DFT results

| Compound | Case | Functional | Remark | Eb to reach the tetragonal phase [meV per formula unit] |
|---|---|---|---|---|
| ZrO2 (polar orthorhombic Pca2₁) doped with Ba on 6.25% of the cation sublattice and charge-balanced by vacancies on 3.12% of O sites | film orientation (111), biaxial strain 0%, one Zr30Ba2O62 SQS, switching path: uniform, via tetragonal | HSE06 on r2SCAN+rVV10 geometries | not checked against measurements; the tetragonal structure is distorted; the reversed state isn't stable | 26.5 |
| polar Pca2₁ phase of HfO2 with 12.5 cat.% Y and compensating vacancies on 3.12% of O sites, the Y filling adjacent cation planes perpendicular to b in turn | no applied stress, Hf28Y4O62 supercell, polarization reversed uniformly by way of the tetragonal phase | r2SCAN+rVV10 | not checked against measurements; the tetragonal structure is distorted; the reversed state isn't stable | 61.3 |
| ZrO2 (polar orthorhombic Pca2₁) doped with Tm on 18.8% of the cation sublattice and charge-balanced by vacancies on 4.69% of O sites | cell relaxed to zero stress, single Zr26Tm6O61 SQS, all units switched together via the tetragonal structure | HSE06 on r2SCAN+rVV10 geometries | not checked against measurements; the polar phase is strongly distorted; the reversed state isn't stable | 2.6 |